La4InSbS9 (space group No. 92)
functional: PBE0
theoretical bandgap energy: 3.91 eV
experimental value: optical gap 2.07 eV

Na3WO4Cl (space group No. 129)
functional: r2SCAN+rVV10
theoretical bandgap energy: 5.25 eV